DFT results

Calculations on Ba₈RhPt₃ (R3̄m) with r2SCAN+rVV10 yield an ε′(633 nm) of 1.4 and an imaginary permittivity ε″ at 633 nm of 8.7.
With HSE06, we obtain for Bi3Mn4O12(NO3) (P312) a computed band-gap energy of 2.4 eV.